First-principles data

Task: estimate the HSE06 result for Ag6O(SeO4)2 (Fm-3m, no. 225).
Answer: magnetic moment 0.00 μ_B/atom

Task: estimate the r²SCAN result for LiVSiO4 (Cmcm, no. 63).
Answer: magnetic moment 0.00 μ_B/atom

Task: estimate the r²SCAN result for CoPd5 (P4/mmm, no. 123).
Answer: magnetic moment 0.60 μ_B/atom

Q: What does r2SCAN+rVV10 give for Cs2ErInBr6 (P21/c, no. 14) (remark: 4f moments left out)?
A: The magnetic moment is 0.00 μ_B/atom.

Task: estimate the r²SCAN result for cupric pyrophosphate (Cu2P2O7) (Fdd2, no. 43).
Answer: magnetic moment 0.00 μ_B/atom

Task: estimate the r²SCAN result for ScTiCoPd5 (P4/mmm).
Answer: magnetic moment 0.17 μ_B/atom

Task: estimate the r2SCAN+rVV10 result for RuInAs2 (P4/mbm, no. 127).
Answer: magnetic moment 0.00 μ_B/atom

Q: What does r2SCAN+rVV10 give for Bi2ZrO5 (C2, no. 5)?
A: The magnetic moment is 0.00 μ_B/atom.

Q: What does r²SCAN give for Li3O (Pm-3m)?
A: The magnetic moment is 0.21 μ_B/atom.

Q: What does r²SCAN give for ordered Hf0.5Zr1.5WRe3 (P3m1, no. 156)?
A: The magnetic moment is 0.00 μ_B/atom.

Task: estimate the r2SCAN+U result for Li3MnAl3O7 (Cm, no. 8).
Answer: magnetic moment 0.00 μ_B/atom

Task: estimate the r²SCAN result for Zn3WO6 (P1).
Answer: magnetic moment 0.00 μ_B/atom